First-principles data

formula & symmetry & case & theory & share of the lattice thermal conductivity that is tunnelling between modes at 300 K by the Boltzmann equation in r2SCAN, with one element's mass changed [%] & share of the heat-carrying phonons' scattering that is by four-phonon collisions at 300 K by the Boltzmann equation in r2SCAN, with one element's mass changed [%] & free path beyond which half of the heat is carried at 300 K by the Boltzmann equation in r2SCAN, with one element's mass changed [nm] & lattice thermal conductivity along a at 300 K by the Boltzmann equation in r2SCAN, with one element's mass changed [W/(m K)] & lattice thermal conductivity along b at 300 K by the Boltzmann equation in r2SCAN, with one element's mass changed [W/(m K)] & lattice thermal conductivity along c at 300 K by the Boltzmann equation in r2SCAN, with one element's mass changed [W/(m K)] \\
\hline
monoclinic InAl$_{3}$N$_{4}$ & Cm, #8 & temperature: 300, mass of: In, mass: 27.0 & Boltzmann equation in r²SCAN, with In's mass set to 27 & 0.09 & 2.4 & 251.8 & 104.30 & 144.79 & 110.28 \\
monoclinic HfZrO$_{4}$ & P2$_{1}$/c, #14 & temperature: 300, grain: 20, mass of: Hf, mass: 91.2 & Boltzmann equation in r²SCAN, with Hf's mass set to 91.2 & 3.74 & 6.2 & 29.4 & 16.90 & 15.06 & 17.49 \\